First-principles data

[r²SCAN] Al₄InN₄Sb (No. 160): DOS within ~0.2 eV of E_F = 0.101 states/eV per atom
[HSE06] Al₄ZrSc (No. 216): DOS within ~0.2 eV of E_F = 0.289 states/eV per atom
[rVV10] Pt₂WSe₄Te₂ (No. 12): DOS within ~0.2 eV of E_F = 0.825 states/eV per atom, G_VRH = 20.17 GPa, VRH Young's modulus = 53.11 GPa, Poisson's ratio from the Hill-averaged bulk and shear moduli = 0.317
[PBEsol] La4SiSeS2 (P2/m): DOS within ~0.2 eV of E_F = 0.416 states/eV per atom, G_VRH = 41.10 GPa, VRH Young's modulus = 104.5 GPa, Poisson's ratio from the Hill-averaged bulk and shear moduli = 0.272, isotropic aggregate V_P = 4.792 km/s, aggregate shear-wave velocity V_S = 2.683 km/s
[PBEsol] Zn₃La (No. 194): DOS within ~0.2 eV of E_F = 0.712 states/eV per atom
[LDA] ZnGePAs (R3m): DOS within ~0.2 eV of E_F = 0.080 states/eV per atom
[HSE06] GaSiSb (No. 164), with the lattice vectors of GaGeSb: DOS within ~0.2 eV of E_F = 0.030 states/eV per atom
[PBEsol+SOC] LaCa₂O₃ (No. 164): DOS within ~0.2 eV of E_F = 0.213 states/eV per atom
[OFR2] Ag4BC (P4/mmm): DOS within ~0.2 eV of E_F = 0.479 states/eV per atom
[SCAN] Pd₃B (No. 182): DOS within ~0.2 eV of E_F = 0.323 states/eV per atom
[vdW-DF2] RuMoV₂ (No. 123), with the lattice vectors of Nb₂MoRu: DOS within ~0.2 eV of E_F = 0.794 states/eV per atom, average Fermi velocity = 3.145 10⁵ m/s
[r²SCAN] B2 CuPd: DOS within ~0.2 eV of E_F = 0.839 states/eV per atom, average Fermi velocity = 3.410 10⁵ m/s, isotropically averaged Drude plasma energy = 5.970 eV, (ρλ)_avg over directions = 9.700 10⁻¹⁶ Ω m²